Computed values

La2RuZn3 [R-3m, rhombohedral]; r²SCAN; La 5d orbital occupancy per atom 2.7; mean energy of the filled lanthanum 5d states measured from the Fermi level -2.07 eV; La 4f orbital occupancy per atom 0.2; mean energy of the filled lanthanum 4f states measured from the Fermi level -1.29 eV; Ru 4d orbital occupancy per atom 7.6; mean energy of the filled ruthenium 4d states measured from the Fermi level -1.82 eV
LaCoHf2N4 [Cmcm, orthorhombic]; r²SCAN; Hf 5d orbital occupancy per atom 2.1; mean energy of the filled hafnium 5d states measured from the Fermi level -4.36 eV; N 2p orbital occupancy per atom 4.1; mean energy of the filled nitrogen 2p states measured from the Fermi level -4.33 eV